Computed values

Within PW91, Sn6CeLu [P4/mmm] is found to have an electronic density of states near the Fermi level (within about 0.2 eV) of 1.046 states/eV per atom, a spin polarization P close to the Fermi level of 36.80 % and a largest atomic spin magnetic moment of 0.686 μ_B.
TaP [P-6m2] (on the lattice of MoP) was studied in LDA, where its electronic density of states near the Fermi level (within about 0.2 eV) equals 0.157 states/eV per atom and its Fermi-surface average of vF equals 4.668 10⁵ m/s.
VSnGe2 [P-4m2] (constrained to the SnSiGe2 lattice) was studied in PW91, where its electronic density of states near the Fermi level (within about 0.2 eV) equals 0.705 states/eV per atom, its Fermi-surface average of vF equals 2.335 10⁵ m/s, its spin polarization P close to the Fermi level equals 80.62 % and its largest atomic spin magnetic moment equals 1.335 μ_B.
Within LDA, W3Re [Immm] is found to have an electronic density of states near the Fermi level (within about 0.2 eV) of 0.654 states/eV per atom and a Fermi-surface average of vF of 6.256 10⁵ m/s.
Nb2Ta3C5 [C2/m] was studied in AM05, where its electronic density of states near the Fermi level (within about 0.2 eV) equals 0.328 states/eV per atom.
Within PBEsol, β-brass (ZnCu) is found to have an electronic density of states near the Fermi level (within about 0.2 eV) of 0.245 states/eV per atom and a Fermi-surface average of vF of 13.53 10⁵ m/s.
Nb2CN [R-3m] (+1.5% biaxial strain in (10-10), no Poisson relaxation) was studied in PBEsol, where its electronic density of states near the Fermi level (within about 0.2 eV) equals 0.315 states/eV per atom, its Fermi-surface average of vF equals 7.121 10⁵ m/s, its E_strained − E_unstrained equals 10.42 meV/atom and its mean biaxial stress (tension positive) equals 10.29 GPa.
Within r²SCAN+D3(BJ), TiMoSe2Te2 [P3m1] is found to have an electronic density of states near the Fermi level (within about 0.2 eV) of 0.235 states/eV per atom.
Within PBEsol, NiPtCoW [Pmmm] is found to have an electronic density of states near the Fermi level (within about 0.2 eV) of 1.318 states/eV per atom and a Fermi-surface average of vF of 2.241 10⁵ m/s.
Within r2SCAN, TiSSe [P3m1] is found to have an electronic density of states near the Fermi level (within about 0.2 eV) of 0.176 states/eV per atom and a Fermi-surface average of vF of 3.550 10⁵ m/s.
Within r2SCAN, MgCd2 [C2/m] (-1% biaxial strain in the (001) plane) is found to have an electronic density of states near the Fermi level (within about 0.2 eV) of 0.247 states/eV per atom.
Within PBE, C15 Laves phase V2Ta (ε = +1.5% along [001], all other strain components zero) (remark: doubtful: the average over energy may be far from the value at the Fermi level itself, and can even change the other way) is found to have an electronic density of states near the Fermi level (within about 0.2 eV) of 1.381 states/eV per atom.